Computed values

At the rev-vdW-DF2 level, Ag3Ga2Zn3 [P-6m2] (remark: doubtful: it includes the strain energy of another functional's geometry) shows a ΔE_f of 0.0 eV atom⁻¹.

According to DFT (PBEsol), a nanosheet of MgMnSSe (fixed MnFeSSe cell) has a nearest-neighbor distance averaged over all atoms of 2.381 Å, a z_max − z_min of the atomic positions of 3.178 Å and an average nearest-neighbor distance at the 8-coordinate Mg site of 2.502 Å.

According to MACE-MPA-0 (machine-learned potential), ordered Ta0.5Nb0.5P [R-3m] (remark: without LO-TO splitting) has a top zone-centre optical mode of 365 cm-1.

According to DFT (PBE), AlBFe3 [Pm-3m] (fixed Fe3AlC cell) has a net magnetization of 0.8 μB per atom.